DFT results

According to HSE06, interstitial O near the Al<sub>2</sub>O<sub>3</sub>–GaAs(001) interface (Ga-terminated GaAs) (1.4 Å into the amorphous Al2O3 from interface 2, the lower cation-terminated (001) face of GaAs against Al2O3, bonded to 1 Al + 1 O at charge 0, bonded to 1 Al + 1 Ga at charge -2) (remark: one site in one model; shallow levels aren't counted) has a sole stable charge state within the GaAs band gap of -2 e.